DFT results

Crystal & Symmetry & Case & Functional & Remark & Result \\
\hline
ThSi2-type YSi2 & I41/amd & Pt substituting for Si, 1 in 20 & r2SCAN+D3(BJ)-ATM & - & density of states N(E) averaged over approximately E_F ± 0.4 eV 0.395 states/eV per atom \\
IrTa & Pmma & iridium-site bismuth (site 2 of 2), sublattice concentration 1/12 & DFT (r2SCAN) & - & lattice constant a 13.88 Å; unit cell dimension b 2.866 Å; c-axis length 4.888 Å; average bond length at the dopant site (12 nearest neighbors) 2.892 Å; change in cell volume per atom 2.164 % \\
NbIr & Pmma & vanadium dopant on a niobium site (site 2 of 2), on 1 of 12 sublattice sites & vdW-DF-cx & doubtful: it includes the strain energy of another functional's geometry & substitution energy E_sub 0.22 eV \\
ScPb2BiO6 & P21/c & (010) surface plane, 11.7 Å thin film & hybrid DFT (HSE06) & - & electron affinity (EA) 4.07 eV \\
MgMn2F6 & R-3 & (0001) surface plane, 10.1 Å thin film & DFT (r2SCAN) & - & average nearest-neighbour interatomic distance 2.032 Å; film thickness (nucleus to nucleus) 6.274 Å; shortest interatomic distance 2.005 Å \\
Mo2Rh5Co & Amm2 & neutral N interstitial, 32-atom cell & DFT-PBEsol & doubtful & total magnetization of the cell 1.454 μB \\
D023 MgAg3 & I4/mmm & (100) surface, 8.1 Å film & r2SCAN+rVV10 & - & E_vac − E_F 4.02 eV \\
SnSi8C & Cm & - & MACE-MPA-0 (machine-learned potential) & - & ΔH_f 0.20 eV atom⁻¹ \\
Y5Te & P4/mmm & P substituting for Te, 1 in 4 & DFT (r2SCAN) & - & substitution energy E_sub 0.34 eV \\
Pt3Cu4Al & R3m & (11-20) surface plane, 6.8 Å thin film & DFT-PBEsol & - & density of states N(E) averaged over approximately E_F ± 0.2 eV 0.710 states/eV per atom \\
Ta5Mo4Ni & P4/mmm & (101) surface plane, 9.4 Å thin film & DFT (r2SCAN) & - & E_surf 3.31 J m-2 \\
Y2Pd4GaSn3 & P-4m2 & neutral Sn vacancy (5-fold site), 30-atom cell & optB88-vdW & - & density of states N(E) averaged over approximately E_F ± 0.4 eV 0.554 states/eV per atom \\